At the DFT-r2SCAN level, ZrTiZn2 (P4/mmm) shows an elastic constant (C11) of 153 GPa, an elastic constant (C12) of 102 GPa, an elastic constant (C13) of 99.3 GPa, an elastic constant (C33) of 164 GPa, an elastic constant (C44) of 92.5 GPa and an elastic constant (C66) of 91.0 GPa.